AlCu₂InS₂Se₂ [#1] by derived from HSE06, and from the study of doping limits (r2SCAN, against HSE06's band edges) -> span between the two doping limits 1.52 eV
Cd4TeSe3 [I-42m] by derived from HSE06, and from the study of doping limits (r2SCAN+rVV10, against HSE06's band edges) -> span between the two doping limits 2.29 eV